Computed values

Crystal & Space group & Case & Theory & Strain energy [meV/atom] & ⟨σ$_{∥}$⟩ (tension positive) [GPa] \\
\hline
monoclinic Nb$_{2}$WMo & P2/m & (100)-plane biaxial strain: -3.6% & PET-OMat-S (machine-learned potential) & 33.05 & -9.593 \\